Computed values

PBEsol ΔSCF on r2SCAN+rVV10 geometries predicts that a surface Y atom (bonded to 5 O and F; 1.2 Å below the surface's top heavy atom; one of 7 alike) of fluorinated bixbyite-type Y2O3(111) with 3.1 F atoms/nm² in bridge sites (remark: its lab check passed, but had no case like this; less sure for a transition metal in a compound) has an Y 3d5/2 BE shift from the substrate signal of 0.44 eV.

r2SCAN ΔSCF on r2SCAN+rVV10 geometries gives a Y atom (bonded to 15 C) of gaseous tris(ethylcyclopentadienyl)yttrium (Y(EtCp)3) (isolated-molecule calculation) (remark: its lab check passed, but lacked some of these elements; less sure for a transition metal in a compound) a core-level Y 3d5/2 binding-energy shift (relative to Y bonded to 15 C in gaseous YCp3) of -0.36 eV, an initial-state part of the Y 3d5/2 shift (relative to Y bonded to 15 C in gaseous YCp3) of -0.20 eV and a final-state (screening) part of the Y 3d5/2 shift (relative to Y bonded to 15 C in gaseous YCp3) of -0.16 eV.

r2SCAN ΔSCF on r2SCAN+rVV10 geometries gives a Y atom (in Cl3H2HfO2Y; bonded to 2 O, and to 4 O of the surface) of the adsorbed product of the step Y-O-H* + HfCl4 → Y-O-HfCl3* + HCl (earlier: YCp3 binds at O-H and loses Cp as CpH, then H2O replaces the grafted group's Cp with OH, releasing CpH (twice)) on (101) surface of α-cristobalite SiO2 with a single-silanol density of 4.9 nm⁻² (θ = 0.61 nm⁻²) (remark: not checked against measurements; one OH had gained or lost an atom beforehand, which the equation doesn't show; the product may have lower forms; less sure for a transition metal in a compound) a core-level Y 3d5/2 binding-energy shift (relative to Y bonded to 15 C in gaseous YCp3) of 0.84 eV, an initial-state part of the Y 3d5/2 shift (relative to Y bonded to 15 C in gaseous YCp3) of 0.41 eV and a final-state (screening) part of the Y 3d5/2 shift (relative to Y bonded to 15 C in gaseous YCp3) of 0.43 eV.